compound  symmetry  case  theory  result
LaNiO2  P4/mmm  +2.4% uniaxial strain along [001]  DFT-r2SCAN  average Poisson strain -0.463 %
hafnium nickel aluminum arsenide (Hf2Ni2AlAs)  I-42d  uniaxial ε_[001] = +2%, ε⊥ = 0  r2SCAN+rVV10  computed smallest direct gap 0.679 eV